## TlLiNaPO$_{4}$ (I$\bar{4}$)
HSE06+BSE results
electron–hole binding energy of the lowest direct excitonic state: 0.753 eV
E$_{opt}$ (first bright exciton): 4.043 eV
589 nm refractive index with excitonic contributions included: 2.029

## Sr2Au6In (Fm-3m), at 2 GPa
DFT (PBEsol) results
near-Fermi-level density of states (DOS, window half-width ≈ 0.2 eV): 0.253 states/eV per atom

## ordered In$_{0.5}$Ga$_{0.5}$S$_{0.5}$Se$_{0.5}$, sheet, under an in-plane biaxial strain of +1.5%
DFT (PBEsol) results
harmonic average of the effective mass of holes over crystal directions: 0.625 m0
energy difference ΔE with respect to the unstrained lattice: 2.417 meV atom⁻¹
average in-plane stress (tensile positive): 0.608 N/m

## stannite ZnAg$_{2}$SiSe$_{4}$, -1.5% isotropic strain within the (001) plane
DFT (PBEsol) results
average volume per atom: 23 A^3/atom